r2SCAN on HSE06 geometries gives Mo on Hf's site in monoclinic HfO2 in P21/c (charge 0, spin 1, about C1 symmetry, nucleus: Mo with 7 O at 2.01 to 2.19 Å, part of the defect and with the most spin) (remark: transition-metal guests' couplings missed their lab check; the orbital term is left out, and may be large) an isotropic ⁹⁵Mo hyperfine coupling a of 82.4 MHz and an axial ⁹⁵Mo hyperfine coupling b (A∥ = a + 2b) of -8.67 MHz.